First-principles data

| Formula | Space group | System | Method | Remark | Result |
|---|---|---|---|---|---|
| α-quartz SiO₂ | - | Ga–Zr defect pair (Ga_Si–Zr_Si), spin magnetic moments of 1 and 0 μB in charge states 0 and -1, respectively | DD-r²SCAN | the pair isn't bound at some charges; such values missed their lab check | relaxation energy (charge 0, from the geometry of charge -1) 1.64 eV; Huang Rhys factor (charge 0, from the geometry of charge -1) 57; effective phonon energy (charge 0, along the 0/-1 configuration coordinate) 24 meV; relaxation energy (charge -1, from the geometry of charge 0) 1.78 eV; Huang Rhys factor (charge -1, from the geometry of charge 0) 55; effective phonon energy (charge -1, along the 0/-1 configuration coordinate) 28 meV |
| ZnO | - | Si–vacancy defect pair (Si_Zn–Va_O), spin magnetic moments of 1 and 0 μB in charge states +3 and +2, respectively | DD-r²SCAN | one charge is never the lowest (negative U); the pair isn't bound at some charges | mass-weighted displacement ΔQ between the charge states (+3/+2) 4.85 amu^½ Å; largest displacement of an atom between the charge states (+3/+2) 0.33 Å |
| amorphous In-Zn oxide (In:Zn = 2:1) | - | O atom (bonded to 4 In; 2.88 Å from the defect) at an O vacancy holding one H (charge -1; as H on metal; the missing O was bonded to 2 In and 2 Zn; nearest metals Zn at 1.8 Å, In at 1.8 Å, Zn at 2.3 Å, In at 2.3 Å and Zn at 3.3 Å) | r²SCAN | not checked against measurements; a learned potential made the glass; the structure isn't a minimum in HSE06; it may ionize in a larger cell; metals trap two of the electrons, and in HSE06 such forms are almost never as stable as charge +1; without the cell's charged background, about 0.2 eV higher per unit of positive charge; with the core hole its sign may differ | initial-state O 1s binding-energy shift (relative to its element's mean in the defect-free film) 0.17 eV; initial-state O 1s binding-energy shift (relative to the same atom without the defect) 0.07 eV |
| monoclinic CoGe | C2/m | (010) top surface, current in that plane and perpendicular to [001], single crystal with fully diffuse surfaces | r²SCAN + a Boltzmann size-effect model | not checked against measurements; its bulk resistivity comes from a calculation that missed its lab check | square-wire resistivity at 295 K (5 nm wide) 143 μΩ cm; square-wire resistivity at 295 K (10 nm wide) 95.0 μΩ cm; square-wire resistivity at 295 K (20 nm wide) 71.1 μΩ cm |